| crystal | symmetry | theory | volume [Å³/atom] |
|---|---|---|---|
| ordered Nb$_{0.5}$Ta$_{0.5}$Si | Pmm2 | PBEsol | 15.6 |